DFT results

amorphous InGaZnO4 of low density (5.53 g/cm³), In atom (bonded to 6 O; to 5 O without the defect; 3.63 Å from the defect) at an O vacancy (charge 0; the missing O was bonded to 1 In, 2 Ga and 1 Zn; nearest metals Ga at 1.7 Å, Zn at 1.8 Å, In at 2.4 Å, Ga at 2.5 Å and Ga at 3.4 Å)
functional: r²SCAN
remark: such values missed their lab check, which had only other elements; a learned potential made the glass
¹¹⁵In quadrupolar coupling constant C_Q: 192 MHz
asymmetry parameter η of the electric field gradient tensor: 0.73